Simulation summary

crystal	system	functional	contribution of nitrogen 2p atomic orbitals to the molecular orbital that loses an electron on vertical ionization [%]	contribution of hydrogen 1s atomic orbitals to the molecular orbital that loses an electron on vertical ionization [%]	r_rms (ionized orbital, vertical ionization) [angstrom]
gaseous Mg(NHMe)(NEtMe)	name: (ethylmethylamido)(methylamido)magnesium	ωB97M-V//ωB97X-D3(BJ)	77	19	1.5
gaseous La(NMe2)3	name: tris(dimethylamido)lanthanum	ωB97M-V//ωB97X-D3(BJ)	74	18	2.1